Computed values

crystal	symmetry	case	functional	Curie temperature T_C in the mean-field approximation (force theorem) [K]
Mn2Co3NiGe2	P-4m2	transition: Curie	PBE force theorem, mean field	1115
low-temperature phase MnBi	P63/mmc	transition: Curie	PBE force theorem, mean field	684
orthorhombic manganese iron antimonide Mn₃FeSb₄	Cmce	transition: Curie	PBE force theorem, mean field	559
tetragonal cobalt phosphide Co₆P	P4/mmm	transition: Curie	PBE force theorem, mean field	1106
orthorhombic manganese cobalt phosphide MnCo₄P	Cmcm	transition: Curie	PBE force theorem, mean field	1194